HSE06 gives potassium lanthanum hafnium oxide (KLaHf₂O₆) (#123) (using the KLaTi₂O₆ cell parameters) a computed band gap of 5.2 eV.